{"formula": "cubic Ba2 O6 Ta1 Ti1", "sg": "Fm-3m", "xc": "r²SCAN", "formation energy from the elements [eV atom⁻¹]": -3.37}